Computed values

At the optB86b-vdW level, HO4SeY3 in R-3m shows a mass density of 5.18 g/cm3 and an energy relative to competing phases of 22 meV per atom.
At the r2SCAN level, Ag5Nb4O12 in C2/m shows a mass density of 5.90 g/cm3, an energy relative to competing phases of 77 meV per atom, a cohesive energy of 5.45 eV atom⁻¹ and a D(EF) of 0.12 per eV per atom.